DFT results

According to rev-vdW-DF2, Mn2TiS6 (C2/m) has a N(E) within ~0.2 eV of E_F of 0.339 states/eV per atom, a near-E_F spin polarization of -23.49 % and a largest local magnetic moment (spin contribution) of 2.639 μ_B.

At the r2SCAN+SOC level, ordered W0.375Mo0.625 (Imm2) (on the lattice of Nb3Mo5) shows a N(E) within ~0.2 eV of E_F of 0.487 states/eV per atom.

According to GGA-PBEsol, Sn2In3Cu2 (C2/m) has a N(E) within ~0.2 eV of E_F of 0.418 states/eV per atom, a Hill shear modulus of 12.50 GPa, a modulus of elasticity (Hill average) of 35.21 GPa, an isotropic Poisson ratio (VRH) of 0.408, a longitudinal wave velocity of the polycrystalline aggregate of 3.187 km s⁻¹ and an isotropic aggregate V_S of 1.255 km s⁻¹.

According to GGA-PBEsol, Cu4AgPt3 (P2/m) has a N(E) within ~0.2 eV of E_F of 0.409 states/eV per atom.

According to TPSS, Ca8Pt (Fm-3m) (on the lattice of Ca8Co) (remark: doubtful) has a N(E) within ~0.2 eV of E_F of 0.921 states/eV per atom.

According to PBEsol+U, L12 lanthanum tristannide has a N(E) within ~0.2 eV of E_F of 0.653 states/eV per atom and a ⟨v_F⟩ of 6.268 10⁵ m/s.

At the HISS level, AlScSi2 (P-3m1) (on the lattice of LaAlSi2) (remark: doubtful) shows a N(E) within ~0.2 eV of E_F of 0.193 states/eV per atom.

At the r2SCAN+SOC level, Y2Mn2Ga2B (C2/m) shows a N(E) within ~0.2 eV of E_F of 0.577 states/eV per atom.

According to AM05, Sr2RhNiSi2 (P-4m2) has a N(E) within ~0.2 eV of E_F of 0.690 states/eV per atom.

According to HISS, Ti2Fe2Ir2SnAl (P-4m2) (-1% uniaxial strain along [110]) has a N(E) within ~0.2 eV of E_F of 0.103 states/eV per atom and a near-E_F spin polarization of 98.96 %.

At the r2SCAN+SOC level, AgIn6Sb (P4/mmm) shows a N(E) within ~0.2 eV of E_F of 0.435 states/eV per atom.

At the HSE06 level, Cu5Ti (F-43m) (+1% uniaxial strain along [110]) shows a N(E) within ~0.2 eV of E_F of 0.488 states/eV per atom, an energy difference ΔE with respect to the unstrained lattice of 0.687 meV per atom and a uniaxial stress (+ tensile, − compressive) of 1.696 GPa.

According to GGA-PBEsol, AlFe6Ge (P-6m2) (no spin) has a N(E) within ~0.2 eV of E_F of 2.402 states/eV per atom and an energy relative to the ferromagnetically initialized state of 224.8 meV per Fe atom.

At the HSE06 level, TlPd2Pt (P4/mmm) (+1.6% biaxial strain in the (001) plane) shows a N(E) within ~0.2 eV of E_F of 0.444 states/eV per atom and a ⟨v_F⟩ of 6.186 10⁵ m/s.

At the r²SCAN level, RuBaPF (P4/nmm) (+2% uniaxial strain along [100], other dimensions held) shows a N(E) within ~0.2 eV of E_F of 0.281 states/eV per atom, an energy difference ΔE with respect to the unstrained lattice of 3.633 meV per atom and a uniaxial stress (+ tensile, − compressive) of 3.051 GPa.

At the WC level, PbTiMg2 (P4/mmm) shows a N(E) within ~0.2 eV of E_F of 0.666 states/eV per atom and a ⟨v_F⟩ of 3.678 10⁵ m/s.

According to GGA-PBEsol, BiZrTi (P4/nmm) has a N(E) within ~0.2 eV of E_F of 1.335 states/eV per atom.

According to r2SCAN+rVV10, Pd3CaGe (Imma) has a N(E) within ~0.2 eV of E_F of 0.421 states/eV per atom.

According to rev-vdW-DF2, Sc2Tl2As2O (I4/mmm) (on the lattice of K2Sc2As2O) has a N(E) within ~0.2 eV of E_F of 0.172 states/eV per atom.

According to GGA-PBEsol, AlRhRuTi (F-43m) (-2.4% biaxial strain in the (110) plane) has a N(E) within ~0.2 eV of E_F of 0.061 states/eV per atom, an energy difference ΔE with respect to the unstrained lattice of 23.29 meV per atom and an average in-plane stress (tensile positive) of -11.87 GPa.

At the BLYP level, ordered Sn0.4Si0.2Ge0.4 (R3m) shows a N(E) within ~0.2 eV of E_F of 0.080 states/eV per atom.

According to rSCAN, tungsten (W) (Fm-3m) has a N(E) within ~0.2 eV of E_F of 1.251 states/eV per atom and a ⟨v_F⟩ of 4.992 10⁵ m/s.

According to PBEsol+SOC, Pb2Co2Ir2ZrHf (P-4m2) has a N(E) within ~0.2 eV of E_F of 0.635 states/eV per atom, a largest local magnetic moment (spin contribution) of 0.883 μ_B and a magnitude of the largest atomic orbital magnetic moment of 0.044 μ_B.

According to GAM, ZnAgAu2 (P4/mmm) has a N(E) within ~0.2 eV of E_F of 0.285 states/eV per atom and a ⟨v_F⟩ of 10.49 10⁵ m/s.

According to optB86b-vdW, In2Bi2La2O (I4/mmm) has a N(E) within ~0.2 eV of E_F of 0.563 states/eV per atom.

According to LAK, NiAuCo3In (P-6m2) has a N(E) within ~0.2 eV of E_F of 0.536 states/eV per atom, a near-E_F spin polarization of -42.94 % and a largest local magnetic moment (spin contribution) of 2.070 μ_B.

According to AM05, FeSc2Mg (P4/mmm) (+1% biaxial strain in the (001) plane) has a N(E) within ~0.2 eV of E_F of 0.481 states/eV per atom, an energy difference ΔE with respect to the unstrained lattice of 1.601 meV per atom and an average in-plane stress (tensile positive) of 1.379 GPa.

According to GGA-PBEsol, Ga2Cr5C3 (R-3m) has a N(E) within ~0.2 eV of E_F of 0.996 states/eV per atom.

According to LDA, AuNiAg2 (P4/mmm) (at 4.5 GPa) (remark: doubtful: the average over energy may be far from the value at the Fermi level itself, and can even change the other way) has a N(E) within ~0.2 eV of E_F of 0.559 states/eV per atom.

At the GGA-PBEsol level, Ru5CoNi (R3m) (on the lattice of Fe5CoNi) shows a N(E) within ~0.2 eV of E_F of 1.003 states/eV per atom.

At the r²SCAN level, PdSn (Pnma) shows a N(E) within ~0.2 eV of E_F of 0.234 states/eV per atom.

According to OFR2, CuSi (P6_3/mmc) (remark: doubtful) has a N(E) within ~0.2 eV of E_F of 0.389 states/eV per atom.